First-principles data

When an O atom (bonded to 2 In and 1 Ga; 2.57 Å from the defect) at interstitial H (charge +1; as a hydroxyl; nearest metals Ga at 2.4 Å, In at 2.6 Å, Ga at 2.9 Å, In at 2.9 Å and In at 3.1 Å) in amorphous In-Ga mixed oxide with a molar In-to-Ga ratio of 2:1 is calculated with r²SCAN (remark: such values missed their lab check; a learned potential made the glass), the quadrupole coupling C_Q of ¹⁷O is 4.34 MHz and the field-gradient asymmetry η is 0.75.
We ran HSE06 on r2SCAN geometries on an O atom (bonded to 2 In and 2 Zn; 3.81 Å from the defect) at an O vacancy with one H 2.9 Å away (charge -1; as H on metal; the missing O was bonded to 1 In and 3 Zn; the metals nearest to the vacant site are Zn at 1.5 Å, Zn at 1.6 Å, Zn at 1.9 Å, In at 2.7 Å and In at 2.9 Å) in amorphous In-Zn mixed oxide with a molar In-to-Zn ratio of 1:2 (remark: such values missed their lab check; a learned potential made the glass; metals trap two of the electrons, and in HSE06 such forms are almost never as stable as charge +1) and found that its quadrupole coupling C_Q of ¹⁷O is -2.55 MHz.
We ran LAK on r2SCAN geometries on an O atom (bonded to 3 Zn; 3.88 Å from the defect) at interstitial H (charge -1; as a hydroxyl; nearest metals Ga at 2.5 Å, Zn at 2.6 Å, Zn at 2.7 Å, Zn at 2.8 Å and Ga at 2.8 Å) in amorphous Ga-Zn mixed oxide with a molar Ga-to-Zn ratio of 1:2 (remark: such values missed their lab check; a learned potential made the glass; metals trap two of the electrons, and in HSE06 such forms are almost never as stable as charge +1) and found that its quadrupole coupling C_Q of ¹⁷O is 3.58 MHz.
We ran r²SCAN on an O atom (bonded to 3 In and 1 Zn; to 3 In without the defect; 3.10 Å from the defect) at an O vacancy holding one H (charge -1; as H on metal; the missing O was bonded to 4 In; nearest metals In at 2.0 Å, In at 2.2 Å, In at 2.3 Å, In at 2.4 Å and Zn at 3.3 Å) in amorphous In-Zn mixed oxide with a molar In-to-Zn ratio of 5:1 (remark: such values missed their lab check; a learned potential made the glass; it may ionize in a larger cell; metals trap two of the electrons, and in HSE06 such forms are almost never as stable as charge +1) and found that its quadrupole coupling C_Q of ¹⁷O is -0.89 MHz and its field-gradient asymmetry η is 0.49.
When an O atom (bonded to 3 Ga; 2.82 Å from the defect) at an O vacancy holding one H (charge +1; as H on metal; the missing O was bonded to 2 Ga and 1 Zn; nearest metals Ga at 1.6 Å, Zn at 2.4 Å, Ga at 2.4 Å, Ga at 3.1 Å and Ga at 3.1 Å) in amorphous Ga-Zn mixed oxide with a molar Ga-to-Zn ratio of 2:1 is calculated with LAK on r2SCAN geometries (remark: such values missed their lab check; a learned potential made the glass), the quadrupole coupling C_Q of ¹⁷O is 5.35 MHz.
When an O atom (bonded to 3 In and 1 Zn; 3.76 Å from the defect) at an O vacancy with one H 2.9 Å away (charge -1; as H on metal; the missing O was bonded to 1 In, 1 Ga and 2 Zn; the metals nearest to the vacant site are Ga at 1.7 Å, In at 1.9 Å, Zn at 2.2 Å, Zn at 2.3 Å and In at 3.6 Å) in a-InGaZnO (In:Ga:Zn = 3:2:1) is calculated with HSE06 on r2SCAN geometries (remark: such values missed their lab check; a learned potential made the glass; it may ionize in a larger cell; metals trap two of the electrons, and in HSE06 such forms are almost never as stable as charge +1), the quadrupole coupling C_Q of ¹⁷O is 2.84 MHz.
We ran HSE06 on r2SCAN geometries on an O atom (bonded to 1 In and 2 Ga; 4.00 Å from the defect) at an O vacancy (charge 0; the missing O was bonded to 3 In; nearest metals In at 1.9 Å, In at 1.9 Å, In at 2.3 Å, Zn at 3.5 Å and Zn at 3.5 Å) in a-InGaZnO (In:Ga:Zn = 3:1:2) (remark: such values missed their lab check; a learned potential made the glass) and found that its quadrupole coupling C_Q of ¹⁷O is 5.38 MHz.
We ran LAK on r2SCAN geometries on an O atom (bonded to 3 In; 3.37 Å from the defect) at an O vacancy (charge 0; the missing O was bonded to 4 In; nearest metals In at 1.7 Å, In at 2.2 Å, In at 2.3 Å, In at 2.6 Å and In at 3.8 Å) in amorphous In2O3 (remark: such values missed their lab check; a learned potential made the glass; it may ionize in a larger cell; includes a lasting rearrangement of the glass) and found that its quadrupole coupling C_Q of ¹⁷O is 3.91 MHz.